Calculated properties

In5AlP4As2 (space group P3m1)
functional: PBEsol
remark: without LO-TO splitting
top optical phonon: 426 cm⁻¹

V6Pd2CuAu (space group Amm2), -2% [001] uniaxial strain
functional: r²SCAN
remark: without LO-TO splitting
top optical phonon: 319 cm⁻¹

Na2PdH6 (space group Fm-3m)
functional: r2SCAN+D3(BJ)
hole mass (harmonic mean over directions): 0.955 m_e

CoAuCu (space group P3m1), (11-20) plane strained biaxially by +2%
functional: EAM (force field)
volume: 13.9 Å³ per atom